## Mn<sub>2</sub>F<sub>5</sub> (space group #63)
r²SCAN+U results
density: 3.29 g/cm³
energy above competing phases: 9 meV/atom
experiment: Mn2F5 (phase not stated): density 3.86 g/cm³ (powder, directly measured, not X-ray)

## Cu4NiTiSe4 (space group C2)
r²SCAN+rVV10 results
density: 6.41 g/cm³
cohesive energy: 4.12 eV/atom

## Ba2FeSbO6 (space group Fm-3m)
r²SCAN results
density: 6.83 g/cm³
energy above competing phases: -50 meV/atom
cohesive energy: 5.19 eV/atom

## Lu<sub>4</sub>O<sub>5</sub>I<sub>2</sub> (space group #115)
r²SCAN results
density: 8.07 g/cm³
energy above competing phases: 131 meV/atom
cohesive energy: 6.31 eV/atom

## La<sub>2</sub>Pt<sub>2</sub>Sb (space group #127)
GGA-PBE results
density: 10.47 g/cm³
energy above competing phases: 41 meV/atom
cohesive energy: 5.58 eV/atom
states at Fermi level: 0.73 per eV per atom

## MoNiAs (space group P-62m)
GGA-PBE results
density: 9.31 g/cm³
energy above competing phases: 40 meV/atom
cohesive energy: 4.88 eV/atom
states at Fermi level: 0.87 per eV per atom

## CsRbCuP (space group #38)
GGA-PBE results
density: 4.02 g/cm³
energy above competing phases: 7 meV/atom
cohesive energy: 2.41 eV/atom

## half-Heusler CoMnTe
GGA-PBE results
density: 7.97 g/cm³
energy above competing phases: 57 meV/atom
cohesive energy: 3.83 eV/atom
states at Fermi level: 0.45 per eV per atom

## Hf<sub>9</sub>Mo<sub>4</sub>Ge (space group #194)
r²SCAN results
density: 12.18 g/cm³
energy above competing phases: -5 meV/atom
cohesive energy: 6.21 eV/atom
states at Fermi level: 0.57 per eV per atom

## Pb<sub>2</sub>TeO<sub>2</sub>F<sub>4</sub> (space group #12)
r²SCAN+rVV10 results
density: 6.81 g/cm³
energy above competing phases: 72 meV/atom
cohesive energy: 4.02 eV/atom

## Nd<sub>2</sub>PtIn (space group #225)
r²SCAN results
density: 9.51 g/cm³
energy above competing phases: 213 meV/atom
states at Fermi level: 0.79 per eV per atom

## LaThN<sub>2</sub>I (space group #63)
r²SCAN results
density: 7.08 g/cm³
energy above competing phases: -71 meV/atom
cohesive energy: 6.04 eV/atom

## RbBiS<sub>2</sub> (space group #166)
r²SCAN+rVV10 results
density: 5.25 g/cm³
cohesive energy: 3.32 eV/atom

## Li<sub>2</sub>SrH<sub>4</sub> (space group #65)
r²SCAN results
density: 1.99 g/cm³
energy above competing phases: 118 meV/atom

## Ta<sub>3</sub>IrB<sub>4</sub> (space group #47)
GGA-PBE results
density: 14.69 g/cm³
energy above competing phases: 48 meV/atom
cohesive energy: 7.78 eV/atom
states at Fermi level: 0.51 per eV per atom

## ThB4 (space group P4/mbm)
GGA-PBE results
density: 8.44 g/cm³
energy above competing phases: -143 meV/atom
cohesive energy: 6.88 eV/atom
states at Fermi level: 0.23 per eV per atom
experiment: density 8.45 g/cm³ (ThB4 type, theoretical, from lattice), cohesive energy 6.38 eV per atom (tetragonal, atomization energy from thermochemical data at 298 K)